First-principles data

We ran PET-OMat-S (machine-learned potential) on a (11-20)-oriented Co4Pt2Cu surface (R-3m) (6.5-Å-thick slab) and found that its surface energy is 2.15 J/m2.

We ran MS-B86bl on CoCuAl2 (Cmme) and found that its density of states within about 0.4 eV of the Fermi level is 0.159 states/eV per atom.

We ran DFT (PBEsol) on aluminium monoxycarbide (Al2CO) (I-42d) and found that its mean electron mass is 0.37 m_e.

We ran r2SCAN meta-GGA on a neutral P vacancy (V_P) (6-fold site) in ScNi6P4 (P-6m2) (supercell of 33 atoms) and found that its density of states within about 0.4 eV of the Fermi level is 0.508 states/eV per atom.

We ran r2SCAN meta-GGA on substitutional B on the C site (B_C) (next to 2 Ti and 4 Zr) in ZrTi2C3 (I4/mmm) (1 out of 15) and found that its lattice constant a is 3.183 Å, its lattice constant c is 13.39 Å, its mean distance from the doped site to its 6 nearest neighbours is 2.298 Å and its change in volume per atom is 0.748 %.

When substitutional Cu on the Mg site (Cu_Mg) in MgAgCl3 (P-31m) (1 out of 6) is calculated with MACE-MPA-0 (machine-learned potential), the substitution energy is 4.25 eV.

When CaMg6VO8 (P4/mmm) is calculated with BLYP, the largest spin moment on one atom is 2.619 μB.

When a (11-20)-oriented CsKZn2As2 surface (P-3m1) (6.3-Å-thick slab) is calculated with HSE06 hybrid DFT, the surface energy is 0.40 J/m2.

We ran vdW-DF2 on the (100) surface of Mg2CdZnO4 (I-42m) (11.8 Å film) and found that its ionization energy is 6.57 eV.

We ran M11-L on Sc2VAsO8 (I-4m2) and found that its onset of strong absorption (10 per μm) is 4.162 eV, its reflectance at 589 nm is 13.70 %, its refractive index at 589 nm is 2.176, its extinction coefficient at 589 nm is 0.000, its refractive index at 193 nm is 2.592 and its extinction coefficient at 193 nm is 1.155.

We ran r2SCAN meta-GGA on a (110)-oriented TaMn4Al3 surface (P4/mmm) (10.6-Å-thick slab) and found that its calculated band gap is 0.00 eV.

We ran HISS+SOC on NaAg2TlSe2 (P-3m1) and found that its calculated smallest direct gap is 0.932 eV.

We ran HSE06 hybrid DFT on a (100)-oriented Cs2SnCl2I2 surface (I4/mmm) (13.8-Å-thick slab) and found that its calculated band gap is 2.53 eV. Measurements on bulk Cs2SnCl2I2 (I4/mmm) find an optical gap of 2.62 eV (powder, diffuse reflectance).

We ran r2SCAN meta-GGA on the (001) surface of Ti3Pd4 (I4/mmm) (10.2 Å film) and found that its calculated band gap is 0.00 eV.

We ran DFT (PBEsol) on RuRhPt2Co2Al6 (I4mm) and found that its volume is 12.9 Å³/atom.

When a neutral vanadium vacancy (Vac_V) (16-fold site) in Ti2V11 (R-3m) (supercell of 52 atoms) is calculated with r2SCAN meta-GGA, the mean outward shift of the defect site's first shell of neighbours is 0.051 Å and the largest shift of a host atom is 0.225 Å.